DFT results

reaction Mo(PhMe)2* → Mo(cyclo[C(CH2)CHCHCHCHCH])(PhMe)* + H* on Mo(110) precovered with 9.1 H per nm², 1.75 nm² cell | r2SCAN+rVV10//rev-vdW-DF2 (remark: the same calculation in rev-vdW-DF2 missed its lab check on clean surfaces' barriers) | energy barrier for the surface reaction from the adsorbed initial state: 0.24 eV | coverage-induced shift of the transition-state energy from its clean-surface value, both relative to the gas phase: 0.17 eV
the reactant complex of the gas-phase protolysis IrCl3 + (CH3)2NNH2 → Ir(CH3N(CH3)NH)Cl2 + HCl, triplet | r2SCAN-D4//ωB97X-D3(BJ) (remark: not checked against measurements; strong spin-orbit coupling is left out) | relative enthalpy at 298 K (vs. separated reactants): -175.4 kJ mol⁻¹
tetragonal (P42/nmc) Hf0.5Zr0.5O2 with Sr on 6.25% of the cation sites and Ta on 12.5% of the cation sites, stress-free, one quasi-random Hf13Zr13Ta4Sr2O64 cell | DFT (r2SCAN) (remark: the same calculation in r2SCAN+rVV10 missed its lab check; the tetragonal cell is distorted, and is tetragonal only on average) | εr^S (static, mean): 31.1 | lowest principal static κ at fixed strain: 26.9 | intermediate principal clamped static permittivity ε^S: 31.6 | ε_max^S (static, largest principal value): 34.7
amorphous In-Ga-O with In:Ga = 1:2, In atom (bonded to 6 O at 2.02 to 2.50 Å), defect-free, quenched sample 7 | LAK on r2SCAN geometries (remark: such values missed their lab check, which had only other elements; a learned potential made the glass) | ¹¹⁵In quadrupolar coupling constant C_Q: 284 MHz
amorphous In-Zn-O with In:Zn = 1:1, O atom (bonded to 4 In; 3.27 Å from the defect) at an O vacancy (charge +2; the missing O was bonded to 3 In and 1 Zn; nearest metals In at 2.0 Å, Zn at 2.2 Å, In at 2.4 Å, In at 2.5 Å and In at 3.5 Å) | LAK on r2SCAN geometries (remark: such values missed their lab check; a learned potential made the glass) | C_Q(¹⁷O): -2.39 MHz
baddeleyite-type HfO2, Ba–vacancy defect pair (Ba_Hf–V_O), on the O site with 3 Hf neighbours at a mean 2.08 Å, net spin 1 μB at charge +1 and 0 μB at charge 0 | hybrid DFT (HSE06) (remark: one charge is never the lowest (negative U); from an extrapolated curve; such values missed their lab check) | Franck–Condon relaxation energy in charge state +1 after a vertical transition from charge state 0: 1.03 eV | Huang–Rhys factor for lattice relaxation after the charge-state change 0 → +1, evaluated in charge state +1: 29
Sn adatom on Au(111) | transition-state theory on RPBE with r2SCAN+rVV10's prefactor (remark: the same calculation in r2SCAN+rVV10 missed its lab check on barriers; the prefactor is assumed, and may be tenfold off) | Γex per path for adatom exchange with a surface atom at 25 °C: 740000 s⁻¹ | Γex per path for adatom exchange with a surface atom at 100 °C: 1.4e+07 s⁻¹ | Γex per path for adatom exchange with a surface atom at 250 °C: 4.1e+08 s⁻¹ | Γex per path for adatom exchange with a surface atom at 400 °C: 2.6e+09 s⁻¹
uncovered (0001) face of titanium, surface Ti atom (bonded to 9 Ti, and to O of the adsorbate; 0.1 Å above the adsorbate-free surface's top heavy atom; one of 2 alike) beside reacted MeOH (split into CH3O (on Ti) and H (on Ti)), coverage 0.84 per nm² | r2SCAN on r2SCAN+rVV10 geometries (remark: other products may be lower) | Bader atomic charge q(Ti) in the electronic ground state: 0.29 e | Bader atomic charge q(Ti) in the core-hole final state, hole charge counted: -0.43 e
elementary step Mo(NH3)(CO)6* → Mo(NH3)(CO)5* + CO* on the Mo/N termination of β-Mo2N(001) | rev-vdW-DF2 (remark: this method puts whole depositions too far uphill) | reaction energy with each species adsorbed separately: -2.57 eV
HF adsorbed on Ru/Si-terminated CsCl-type RuSi(110) precovered with 14.4 F per nm², 0.97 nm² cell | rev-vdW-DF2 (remark: this method missed its lab check on clean surfaces; the surface itself rearranges; the layer rearranges into a lower form than its reference; an adsorbed state may be short-lived; the layer has a lower arrangement that the search missed; the search may have missed a lower arrangement of the layer; may include a further rebuilding of the surface; the layer is metastable; it binds differently on the clean surface) | coverage-induced change in adsorption energy from the clean surface (positive if weaker): -0.13 eV
2H-WSe2 (space group P63/mmc), Ta on W's site next to interstitial H, 2H polytype, at the measured lattice, charge 0, C2v symmetry, local vibrational mode: the 3rd highest of 3 | RPBE | harmonic wavenumber: 745 cm-1
rhombohedral perovskite AlLaO3, Ca–Ca defect pair (Ca_La–Ca_La), in its lowest form at each charge | HSEsol (remark: rough, as the host's stress is far from linear; not checked against measurements) | defect relaxation volume in charge state -1 at EF = E_VBM: -3.6 Å3 | defect relaxation volume in charge state -1 at EF = E_CBM: -1.8 Å3
amorphous phase of In-Ga-Zn-O with 2:1:2 cation stoichiometry, O atom (bonded to 1 Ga and 2 Zn; to 1 In, 1 Ga and 2 Zn without the defect; 3.36 Å from the defect) at an O vacancy with one H 2.1 Å away (charge -1; as H on metal; the missing O was bonded to 3 In and 1 Zn; the metals nearest to the vacant site are Zn at 1.7 Å, In at 1.7 Å, In at 2.1 Å, In at 2.6 Å and Zn at 3.6 Å) | DFT (r2SCAN) (remark: such values missed their lab check; a learned potential made the glass; it may ionize in a larger cell; metals trap two of the electrons, and in HSE06 such forms are almost never as stable as charge +1; the sign means little, as η is near 1) | C_Q(¹⁷O): 2.82 MHz | quadrupolar asymmetry parameter ηQ: 0.91
OH-terminated amorphous InGaZnO4 (6.9 OH nm⁻²), band of the symmetric N-C stretch of CH2 bonded to C and N (mixed with the N-Si stretch of SiH2 bonded to N and O; rock of CH3 bonded to C; the lower in wavenumber of 2 such; one mode per cell) at the reacting site before the step O-SiH2(NEt2)* + H2O → O-SiH2(OH)* + HNEt2 (earlier: SiH2(NEt2)2 binds at O-H and loses NEt2 as HNEt2), 1.2 nm² cell | rev-vdW-DF2 (remark: such values missed their lab check in r2SCAN+rVV10; one small patch, and a learned potential made the glass) | harmonic wavenumber: 642 cm-1
Si vacancy defect near the (001) Si/Si3N4 interface, 2.5 Å into the Si from interface 1, at a site bonded to 4 Si | hybrid DFT (HSE06) (remark: one site in one model; includes a wider rearrangement of the stack; the carrier is trapped on other atoms nearby; its rebonding leaves an atom further out short of a bond; not converged with the cell's size; this method missed its lab check; includes rebonding) | ε_vert(-1→-2) − EV(Si): 1.46 eV | Franck-Condon shift in the final state of the -1 → -2 charge transition: 0.46 eV | ε_vert(-2→-1) − EV(Si): 0.78 eV | Franck-Condon shift in the final state of the -2 → -1 charge transition: 0.22 eV | mass-weighted distortion ΔQ (-1/-2): 3.2 amu^½ Å
TiB2 (space group P6/mmm), (10-10) surface plane, AlB2-type structure, 15.7 Å slab, relaxed in the 1×1 cell, cut between atomic planes 0.87 Å apart, with B outermost on one side and Ti on the other, on the side cut with Ti outermost, for the B atom 1.62 Å below the outermost atom | DFT (r2SCAN) (remark: r2SCAN probably overstates the clean faces' magnetism) | atomic displacement along the outward surface normal from the bulk-truncated position: 0.01 Å | magnitude of the lateral shift from the unrelaxed bulk position: 0.00 Å | q_Bader: -0.84 e | nearest-neighbor B-B distance: 1.761 Å
Al(acac) adsorbed on Al/Ru-terminated RuAl(110), acac: acetylacetonate | rev-vdW-DF2 | Bader charge on the adsorbate (net): 1.06 e | ΔΦ upon adsorption (1 adsorbate per 1.01 nm²): -1.33 eV | maximum harmonic vibrational wavenumber of the adsorbate: 3119 cm-1
MoI4 on Si-terminated tetragonal MoSi2(112) with 7.3 preadsorbed H atoms per nm², 1.24 nm² cell | rev-vdW-DF2 (remark: the surface itself rearranges; the layer rearranges into a higher form than its reference, and a lower one may exist; it may split as it lands) | Bader charge on the adsorbate (net): -0.74 e | ΔΦ_ads: 0.09 eV | maximum harmonic vibrational wavenumber of the adsorbate: 208 cm-1
α-cristobalite SiO2(101) with 4.9 single silanols per nm², Co atom (in C2CoNO3; bonded to N and 2 C, and to O of the surface) of the adsorbed product of the step Co(CO)3(NO) → Co(CO)2(NO)* + CO, coverage 0.61 per nm² | r2SCAN ΔSCF on r2SCAN+rVV10 geometries (remark: not checked against measurements; the product may have lower forms; less sure for a transition metal in a compound) | ΔEb(Co 2p3/2) relative to the Co site with bonds to N and 3 C in an isolated Co(CO)3(NO) molecule: -1.39 eV | initial-state Co 2p3/2 binding-energy shift referenced to Co with one N and 3 C neighbors in gas-phase Co(CO)3(NO): -0.96 eV | final-state component of the Co 2p3/2 core-level shift (CLS) vs. Co bonded to N and 3 C in gas-phase Co(CO)3(NO): -0.43 eV
bixbyite In2O3 (space group Ia-3), Bi on In's site, charge +1, spin 1/2, on the In site with 6 O at a mean 2.19 Å, about C2 symmetry, nucleus: Bi with 6 O at 2.17 to 2.25 Å, part of the defect and with the most spin | PBEsol on HSE06 geometries (remark: the isotropic part lacks core polarization) | ²⁰⁹Bi isotropic hyperfine parameter a: 20163 MHz | anisotropic ²⁰⁹Bi hyperfine constant b (A∥ = a + 2b): 5.41 MHz
HfSiO4 (space group I4_1/amd), B–vacancy defect pair (B_Si–V_O), charge +2, spin 1/2, about Cs symmetry, nucleus: Hf with 8 O at 2.10 to 2.26 Å, 4.15 Å from the atom with the most spin, mean of 2 alike | hybrid DFT (HSE06) (remark: the isotropic part lacks core polarization) | ¹⁷⁷Hf Fermi contact hyperfine interaction: -1.75 MHz | axial part (A∥ − A_iso)/2 of the ¹⁷⁷Hf hyperfine tensor: -0.07 MHz
C (space group Fd-3m), Sb on a lattice site (Sb_C), charge 0, spin 1/2, about C3v symmetry, nucleus: C with 4 C at 1.54 Å, 4.65 Å from the atom with the most spin, mean of 3 alike | r2SCAN on HSE06 geometries (remark: the cell is far too small for this state; in a test radical the isotropic part was over 25% off the all-electron value) | isotropic ¹³C hyperfine coupling constant: 36.1 MHz | anisotropic ¹³C HFC A_aniso (A∥ = A_iso + 2A_aniso): 0.23 MHz
homogeneous gas reaction in which GeCl4 and In(CH3)3 swap ligands to yield GeCl3CH3 and In(CH3)2Cl | ωB97M-V//ωB97X-D3(BJ) (remark: not checked against measurements) | enthalpic barrier at 298 K from infinitely separated reactants along the singlet reaction path: 63.4 kJ mol⁻¹
amorphous In-Zn-O with In:Zn = 1:2, O atom (bonded to 1 In and 3 Zn; 3.38 Å from the defect) at interstitial H (charge +1; as a hydroxyl; nearest metals Zn at 2.3 Å, Zn at 2.4 Å, Zn at 2.5 Å, In at 2.6 Å and Zn at 2.7 Å) | DFT (r2SCAN) (remark: not checked against measurements; a learned potential made the glass; includes a lasting rearrangement of the glass; without the cell's charged background, about 0.2 eV higher per unit of positive charge; with the core hole its sign may differ) | O 1s BE shift (initial state only) vs. mean O BE of the defect-free film: -0.11 eV | initial-state contribution to the O 1s binding energy shift, referenced to the same atom with no defect present: -0.14 eV